Task: estimate the DFT-HSE06 result for the Ag_Zn–Al_Zn center in zincite (zinc oxide) (charge +1, spin 1/2, about C1 symmetry, nucleus: Zn with 4 O at 1.96 to 1.98 Å, 3.15 Å from the atom with the most spin) (remark: the isotropic part lacks core polarization).
Answer: ⁶⁷Zn isotropic hyperfine interaction A_iso -6.44 MHz and axial component (A∥ − A_iso)/2 of the ⁶⁷Zn hyperfine tensor -1.17 MHz